DFT results

- amorphous-phase InGaZnO4, H atom (neighbours Ga at 1.63 Å (which has 3 O), Zn at 1.84 Å (4 O); nearest O at 2.60 and 2.67 Å) at an O vacancy holding one H (charge +1; as H on metal; the missing O was bonded to 1 In, 1 Ga and 1 Zn; nearest metals Zn at 2.0 Å, Ga at 2.0 Å, In at 2.5 Å, Ga at 2.7 Å and Ga at 3.1 Å): LAK on r²SCAN geometries (remark: such values missed their lab check, which had only other elements; a learned potential made the glass) ²H quadrupole coupling constant C_Q 0.059 MHz, η_Q 0.46